{"compound": "ZrIr2Si2", "space_group": "I4/mmm", "system": "(001) surface", "method": "PET-MAD, on structures that it relaxed and DFT didn't", "remark": "on (001), with the saddle 0.22 eV below the gas", "barrier to splitting gaseous H2 by a learned potential, which relaxed the structures [eV]": 0.00}
{"compound": "Sr5Cu2O8", "space_group": "I4/mmm", "system": "(1 0 1) face", "method": "PET-MAD, on structures that it relaxed and DFT didn't", "remark": "on (101), nearest to Cu and O", "barrier to splitting gaseous H2 by a learned potential, which relaxed the structures [eV]": 0.687, "barrier to splitting adsorbed H2 by a learned potential, which relaxed the structures [eV]": 0.77, "transition-state energy for splitting H2 by a learned potential, which relaxed the structures [eV]": 0.69}
{"compound": "Ni2O3", "space_group": "R-3c", "system": "(01-12) face", "method": "PET-MAD, on structures that it relaxed and DFT didn't", "remark": "on (01−12), next to Ni and O", "barrier to splitting gaseous H2 by a learned potential, which relaxed the structures [eV]": 0.60, "transition-state energy for splitting H2 by a learned potential, which relaxed the structures [eV]": 0.60, "energy of H2's fragments side by side by a learned potential, which relaxed the structures [eV]": -0.53}